DFT results

Ni3Pd3In2Sn4 (space group Imm2, no. 44)
functional: PET-OMat-S (machine-learned potential)
volume: 19.3 Å³ per atom

HfMoC2 (space group P63/mmc)
functional: r2SCAN+SOC
volume: 11.2 Å³ per atom

NiAu2In (space group P4/mmm, no. 123)
functional: vdW-DF-C09
volume: 16.4 Å³ per atom

Ru2AuGa4 (space group I4/mmm)
functional: AM05
volume: 15.5 Å³ per atom